Simulation summary

Calculations on lacunar spinel GaTa₄Se₈ with r2SCAN (remark: doubtful) yield an electronic density of states near the Fermi level (within about 0.4 eV) of 0.383 states/eV per atom.